At the r²SCAN+rVV10 level, hexagonal Ni₃N(0001)/zinc-blende AlSb(111)A, coincidence cell 3 (remark: this method failed a lab check: work of separation) shows a work of separation per unit area of 2.50 J/m2. According to a fit to the RPA's screening (on r²SCAN's bands), CaHfO₃ (R3̄, #148) has a range-separation parameter of the model dielectric function of 1.44 Å⁻¹. At the r²SCAN+rVV10 level, GeSi4C5 (Cmc21) shows a shear modulus of 193 GPa and a Young's modulus (Y) of 449 GPa. According to r²SCAN+rVV10 with HSE06 band edges, R-3 MgTiO3(0001) on R-3m Ca2AsI(0001) has a band offset VBM(MgTiO₃) − VBM(Ca₂AsI) of -1.61 eV and a band offset CBM(MgTiO₃) − CBM(Ca₂AsI) of 1.55 eV. At the r²SCAN+rVV10 with HSE06 band edges level, Cmcm CaSO4(010) on P21 HfZrO4(001) [ferroelectric hafnia (100)] shows a band offset VBM(CaSO₄) − VBM(HfZrO₄) of -0.462 eV and a band offset CBM(CaSO₄) − CBM(HfZrO₄) of 2.04 eV. According to r²SCAN+rVV10, rock-salt MgO(100)/monoclinic AlNbO₄(001) has a work of separation per unit area of 1.28 J/m2, a shortest distance across the interface of 1.96 angstrom and an interface dipole potential step ΔV of -1.67 eV. According to a dielectric-dependent hybrid with spin–orbit coupling, the junction between AgNbO₃ and KNbO₃ on Ba₀.₅Pb₀.₅TiO₃(001) has a band offset VBM(AgNbO₃) − VBM(KNbO₃) of 0.670 eV, a calculated band gap E_g of AgNbO₃ of 2.27 eV and a calculated band gap E_g of KNbO₃ of 2.93 eV. According to r²SCAN+rVV10 with HSE06 band edges, cubic CdS(110) grown on orthorhombic SiSe₂(010) has a band offset VBM(CdS) − VBM(SiSe₂) of -0.0816 eV and a band offset CBM(CdS) − CBM(SiSe₂) of -0.628 eV. At the r²SCAN with HSE06 band edges level, RhSi on In2AsP(001) (remark: this method failed a lab check: a barrier's change between two contacts on one III–V crystal; this method failed a lab check: a barrier's change between two nitrides or other such compounds on Si or Ge) shows an n-type SBH of -0.00827 eV and a p-type SBH of 0.759 eV. According to r²SCAN+rVV10, cubic Ba₃SnO(100)/cubic La(100), coincidence cell 2 has a work of separation per unit area of 1.40 J/m2, a shortest distance across the interface of 3.63 angstrom and a contact potential V_c of 0.136 eV. According to r²SCAN+rVV10 with HSE06 band edges, rhombohedral CuRhO₂(101̄4) grown on monoclinic ZrSe₃(001) has a band offset VBM(CuRhO₂) − VBM(ZrSe₃) of -0.682 eV and a band offset CBM(CuRhO₂) − CBM(ZrSe₃) of 0.663 eV. According to DFT-r2SCAN, anatase TiO2 (I41/amd) has a magnetic moment of 0.00 Bohr magnetons per atom.